With AM05, we obtain for La₃Y₃Zn₃Al₂Ga in Imm2 (remark: doubtful: it includes the strain energy of another functional's geometry) a LaYZnAl–LaYZnGa mixing energy (F-43m endmembers as reference) of -0.220 meV atom⁻¹.